DFT results

When Hf₄Zr₂C₃N₃ (Pmm2) is calculated with r²SCAN+SOC, the density of states within about 0.4 eV of the Fermi level is 0.237 states/eV per atom. We ran r2SCAN on ordered CsKSn₀.₅Ge₀.₅F₆ (C2) and found that its formation energy is -3.0 eV per atom. We ran HSE06 on Fe5Pt3PdNi (P4mm) and found that its density of states within about 0.2 eV of the Fermi level is 0.442 states/eV per atom, its spin polarisation near the Fermi level is -53.82 % and its largest spin moment on one atom is 3.415 μB. We ran LDA on the (100) surface of TiCoPtGa intermetallic (I4̄m2) (5.8 Å thick layer) and found that its density of states within about 0.2 eV of the Fermi level is 0.967 states/eV per atom. When the (101̄0) surface of calcium antimonide (CaSb) (P6₃/mmc) (16.4 Å thick layer) is calculated with HISS, the ionization potential is 3.2 eV. We ran optPBE-vdW on a Ba-on-La substitution (BaLa) (site 1 of 2) in La₃Ag₃Zn₈ intermetallic (C2/m) (1 of 6 replaced) and found that its density of states within about 0.4 eV of the Fermi level is 0.536 states/eV per atom. When the (100) surface of TiV₅ intermetallic (Cmmm) (6.4 Å thick layer) is calculated with HSE06, the calculated band gap is 0.0 eV. We ran HISS+SOC on the (100) surface of magnesium hafnium oxide (Mg₂HfO₄) (C2/m) (21.1 Å thick layer) and found that its calculated band gap is 6.4 eV. When MgYAu₂Zn₂ intermetallic (P3̄m1) is calculated with HSE06, the density of states within about 0.2 eV of the Fermi level is 0.380 states/eV per atom. We ran rVV10 on a neutral S vacancy defect (VS) (site 6 of 8) in zirconium niobium molybdenum sulfide (ZrNb₂MoS₈) (P3m1) (simulation box of 36 atoms) and found that its net spin moment of the cell is 1.562 μB and its largest spin moment on one atom is 0.353 μB. When an In-on-Ge substitution (InGe) in CaIrO3-type magnesium metagermanate (doped with 16.7% indium) is calculated with HSE12s, the net spin moment of the cell is 1 μB and the largest spin moment on one atom is 0.242 μB. When the (110) surface of Ag₅Al₄ intermetallic (I4/mmm) (12.3 Å thick layer) is calculated with vdW-DF-cx, the work function is 4.3 eV. We ran LDA on a (100) film of WMo (about 8 Å thick) and found that its density of states within about 0.2 eV of the Fermi level is 1.099 states/eV per atom. We ran v2-sregTM on neptunium dodecaboride (001) (Fm3̄m) (7.4 Å thick layer) and found that its net magnetic moment is 0.2 μB per atom. When L21 YAg₂In (110) (9.7 Å thick layer) is calculated with PBEsol, the density of states within about 0.2 eV of the Fermi level is 0.586 states/eV per atom. We ran HSE06 on Cs2LaAgI6 (P-3m1) and found that its calculated band gap is 3.4 eV. When CuZnBi intermetallic (Cmcm) is calculated with rVV10, the lowest optical phonon at the zone centre (negative if imaginary) is 35.62 cm⁻¹. When a Sn-on-In substitution (SnIn) in ordered In₀.₂₅Ga₀.₂₅Al₀.₅Sb (P4̄2m) (1 of 6 replaced) is calculated with r²SCAN+SOC, the density of states within about 0.4 eV of the Fermi level is 0.397 states/eV per atom. We ran optB88-vdW on a (0001) film of Ti4In3 (about 12 Å thick ({0001} on the underlying hexagonal axes)) and found that its calculated band gap is 0.0 eV. When the (100) surface of PrCoGe (P4/nmm) (4.1 Å film) is calculated with BEEF-vdW, the density of states within about 0.2 eV of the Fermi level is 2.133 states/eV per atom, the spin polarisation near the Fermi level is 90.59 % and the largest spin moment on one atom is 2.132 μB. We ran HSE06 on ordered In₀.₅Al₀.₅P₀.₂₅Sb₀.₇₅ (010) (Cm) (8.7 Å thick layer) and found that its calculated smallest direct gap is 1.845 eV. When an Ag-on-Pd substitution (AgPd) in BaSr₃Pd intermetallic (Pm3̄m) (doped with 12.5% silver) is calculated with MS-B86bl, the density of states within about 0.4 eV of the Fermi level is 0.864 states/eV per atom. We ran HSE06 on a neutral C vacancy defect (VC) in scandium cobalt nickel carbide (ScCo₂NiC) (P4/mmm) (30-site supercell, all Δμ = 0 relative to the elemental phases) (remark: doubtful: it includes the strain energy of another functional's geometry) and found that its formation energy is 0.3 eV. We ran HISS on the (001) surface of calcium lanthanum selenide (Ca₄LaSe₅) (I4/mmm) (14.8 Å thick layer) (remark: doubtful: it includes the strain energy of another functional's geometry) and found that its surface energy is 0.4 J/m². We ran TASK on lead diselenide (100) (I4/mcm) (12.8 Å thick layer) and found that its electron affinity is 4.1 eV. When Cu₂CdGeS₃Se (010) (Cm) (11.7 Å thick layer) is calculated with LDA (remark: doubtful: it includes the strain energy of another functional's geometry), the surface energy is 0.7 J/m². We ran vdW-DF3-opt2 on Sr₂PdZn intermetallic (R3m) (remark: doubtful) and found that its mean Fermi velocity is 4.392 10⁵ m/s. When ordered Hg₀.₂₅Zn₀.₇₅S₀.₂₅Se₀.₇₅ (010) (Cm) (6.0 Å thick layer) is calculated with r2SCAN, the surface energy is 0.4 J/m². When an Ag-on-Sr substitution (AgSr) in SrSnSeTe (Pmm2) (1 of 8 replaced) is calculated with PBEsol, the substitution energy is 4.0 eV. We ran r2SCAN on the (10-10) surface of Sc3RhGa3Si2 (P-62m) (11.3 Å film) and found that its mean distance to the nearest neighbour is 2.586 Å, its distance between the film's outermost nuclei is 10.07 Å and its shortest distance between two atoms is 2.507 Å. When S substituting for C in La2Ru2CGe2 (C2/m) (1 in 4) is calculated with HSE06, the substitution energy is -1.5 eV. We ran vdW-DF-C09 on a Bi-on-Te substitution (BiTe) in manganese telluride (I4̄m2) (1 of 16 replaced) (remark: doubtful: it includes the strain energy of another functional's geometry) and found that its substitution energy is 2.1 eV.